DFT-LDA predicts that a 2D slab of boron nitride (BN) (Fmm2) (1 layer) (remark: doubtful: it includes the strain energy of another functional's geometry) has a cleavage energy of 0.15 J/m².
GGA-PBEsol predicts that the zinc-blende ZnS (110) surface (F-43m) (13.3 Å film) has a mean distance to the nearest neighbour of 2.287 Å, a distance between the film's outermost nuclei of 11.66 Å and a shortest distance between two atoms of 2.245 Å.
SevenNet-l3i5 (machine-learned potential) gives a neutral Cr-on-vanadium antisite in CrVS4 (P-6m2) (24-atom cell, from the pure elements) (remark: doubtful: it includes the strain energy of another functional's geometry) a formation energy of 0.53 eV.
GGA-PBE predicts that MnVInB2 (C2/m) has a density of states within about 0.4 eV of the Fermi level of 0.700 states/eV per atom, a spin polarisation near the Fermi level of 6.40 % and a largest spin moment on one atom of 0.434 μB.
DFT-LDA gives a neutral Tl vacancy (next to 3 P and 1 Sb) in Tl3Al3P3SbAs2 (P31m) (36-atom cell) a net spin moment of the cell of 1.009 μB and a largest spin moment on one atom of 0.213 μB.
GGA-PBE predicts that the Ta3Nb2C5 (010) surface (Immm) (8.9 Å film) has a density of states within about 0.2 eV of the Fermi level of 0.310 states/eV per atom.
GGA-PBEsol predicts that the RuNi2Al3 (100) surface (Cmmm) (8.1 Å film) has a density of states within about 0.2 eV of the Fermi level of 0.550 states/eV per atom.
r2SCAN meta-GGA gives the (100) surface of MgAg3 (I4/mmm) (6.1 Å film) a density of states within about 0.2 eV of the Fermi level of 0.309 states/eV per atom.